First-principles data

[r2SCAN+rVV10] Bi4MnSe7 (C2/m, No. 12) (remark: has imaginary modes): most negative phonon frequency = -19 cm-1, max. phonon frequency = 229 cm-1, highest long-wavelength LO phonon frequency ωLO = 229 cm-1
[HSE06+SOC] CsAlO2 (Fd-3m), holes: Seebeck coefficient at 600 K and a carrier concentration of 1e+18 cm⁻³ = 807 uV/K, Seebeck coefficient at 600 K and a carrier concentration of 1e+19 cm⁻³ = 608 uV/K, Seebeck coefficient at 600 K and a carrier concentration of 1e+20 cm⁻³ = 410 uV/K, Seebeck coefficient at 600 K and a carrier concentration of 1e+21 cm⁻³ = 211 uV/K
[r2SCAN+SOC] Ag2ZrTe3 (C2/m) (remark: The undoped crystal's own electrons and holes change the coefficient by 10 μV/K or more up to 10¹⁹ per cm³ at 600 K and up to 10²⁰ at 900 K, and the second set's often at heavier doping and lower temperature too. Those values hang on the gap, and on giving electrons and holes the same relaxation time. r2SCAN usually makes a gap too narrow. HSE06 gives these bands a gap of 0.77 eV): Seebeck coefficient S of the undoped material at 300 K along the principal axis of lowest conductivity = 390 uV/K, Seebeck coefficient S of the undoped material at 600 K along the principal axis of lowest conductivity = 205 uV/K, Seebeck coefficient S of the undoped material at 900 K along the principal axis of lowest conductivity = 131 uV/K
[r2SCAN meta-GGA] zinc thiogallate (P-42m, No. 111): αe = 0.628, Eb (electron polaron) = 24 meV, electron-polaron mass m_pol = 0.26 m₀, hole Fröhlich parameter αh = 1.34, hole-polaron binding energy Eb = 52 meV, polaron effective mass mp* (holes) = 1.0 m₀